First-principles data

- β-BaZrF6: HSE06 calculated minimum vertical gap between the valence and conduction bands 8.77 eV
- NOF (space group #31): rev-vdW-DF2 calculated minimum vertical gap between the valence and conduction bands 3.13 eV
- Ba2CdO3 (space group Immm): r2SCAN calculated minimum vertical gap between the valence and conduction bands 1.07 eV
- CdSnAsP (space group #24): HSE06 calculated minimum vertical gap between the valence and conduction bands 0.75 eV
- ZrSeS2 (space group #6): r²SCAN+rVV10 calculated minimum vertical gap between the valence and conduction bands 1.01 eV
- α-Fe2O3 (space group #167): r²SCAN+U calculated minimum vertical gap between the valence and conduction bands 2.46 eV; vs experiment: smallest direct gap 2.58 eV (corundum, photoelectrochemical spectral response)
- Ge2OF2 (space group C2/m): HSE06 calculated minimum vertical gap between the valence and conduction bands 4.39 eV
- Ba2CdI3Br3 (space group #157): HSE06 calculated minimum vertical gap between the valence and conduction bands 3.05 eV
- alpha-Zr2N2S: HSE06 calculated minimum vertical gap between the valence and conduction bands 2.59 eV, crystal density 5.59 g/cm3, energy above the lowest-energy combination of other phases 13 meV atom⁻¹
- orthorhombic Cu2GeSe3: HSE06 calculated minimum vertical gap between the valence and conduction bands 0.11 eV; vs experiment: band gap 0.78 eV (direct)
- cubic Si3N4: HSE06 calculated minimum vertical gap between the valence and conduction bands 4.80 eV; vs experiment: band gap 4.8 eV (c (cubic))
- Cr2SeS2 (space group #15): HSE06 calculated minimum vertical gap between the valence and conduction bands 1.18 eV
- Ba2TiPoO6 (space group #148): HSE06 calculated minimum vertical gap between the valence and conduction bands 3.35 eV, crystal density 7.12 g/cm3, energy above the lowest-energy combination of other phases 29 meV atom⁻¹
- In2Te3 (space group #59): HSE06 calculated minimum vertical gap between the valence and conduction bands 1.24 eV; vs experiment: In2Te3 (F-43m): smallest direct gap 1.14 eV (298 K)
- RbLiS (space group P4/nmm): r2SCAN calculated minimum vertical gap between the valence and conduction bands 3.48 eV
- BiGeAsO6 (space group R3): HSE06 calculated minimum vertical gap between the valence and conduction bands 4.40 eV, crystal density 6.55 g/cm3, energy above the lowest-energy combination of other phases 101 meV atom⁻¹
- La4Bi2O6(SO4)Se2 (space group #7): HSE06 calculated minimum vertical gap between the valence and conduction bands 1.24 eV
- YPO4 (space group #63): HSE06 calculated minimum vertical gap between the valence and conduction bands 7.83 eV; vs experiment: YPO4 (I41/amd): band gap 8.1 eV
- Hg2CrO4 (space group #13): HSE06 calculated minimum vertical gap between the valence and conduction bands 2.47 eV
- Cd3PoSe2 (space group #44): r2SCAN calculated minimum vertical gap between the valence and conduction bands 0.27 eV
- RbAlSe2 (space group #15): HSE06 calculated minimum vertical gap between the valence and conduction bands 3.71 eV
- KI2O5F (space group Pc): r²SCAN+rVV10 calculated minimum vertical gap between the valence and conduction bands 3.58 eV
- GaAlTe3 (space group Cc): HSE06 calculated minimum vertical gap between the valence and conduction bands 1.92 eV, calculated SOC-corrected band gap 1.53 eV
- K3Na3(NO2)Br5 (space group #8): HSE06 calculated minimum vertical gap between the valence and conduction bands 4.71 eV